formula	symmetry	system	method	remark	result
MgPb3S3Se	R3m	-	PET-MAD-S 1.6 (machine-learned potential)	-	elastic constant C44 40.31 GPa; Poisson's ratio (Hill average) 0.294; longitudinal speed of sound in a polycrystal 3.743 km/s; transverse speed of sound in a polycrystal 2.022 km/s; elastic Debye temperature 229.7 K
C6H6N2OSe2	P21, No. 4	constrained to the C6H6N2OS2 lattice	AK13	-	computed band gap 1.32 eV
CaGa2Te4	Cccm, No. 66	-	r2SCAN	-	electron effective mass 0.24 electron masses
Rb2AgCrI6	P-3m1, No. 164	-	PBEsol	doubtful	electron effective mass 1.05 electron masses
Na2Mn3Cl8	R-3m	spins up-up-down	HSE06	-	largest spin moment on one atom 4.563 μB; energy relative to the parallel start -2.639 meV per Mn atom
As2SeTe2	R-3m, No. 166	-	rVV10	without LO-TO splitting	highest zone-center phonon 203 cm⁻¹
Co3Pd	P63/mmc	no spin	LDA	doubtful: it includes the strain energy of another functional's geometry	energy relative to the ferromagnetic start 246.1 meV per Co atom
Cd2Hg4Se3S3	P1	-	rMS-RPBEl	-	computed band gap 0.00 eV